DFT results

compound, case, theory, O-Si distance at the transition state (a bond that the reaction forms) [Å], H-F distance at the transition state (a bond that the reaction forms) [Å], H-O distance at the transition state (a bond that the reaction breaks) [Å], F-Si distance at the transition state (a bond that the reaction breaks) [Å], lower bound on the transition state's imaginary frequency [cm-1]
β-Si₃N₄(0001) surface terminated with 6.0 F and 6.0 NH per nm², "ligand transfer F* + Hacac → acac* + HF, which hands acac to a top Si atom (originally bonded to 3 N and 1 F), 1.50 nm² surface cell", r2SCAN+rVV10, 1.74, 1.23, 1.13, 2.31, 231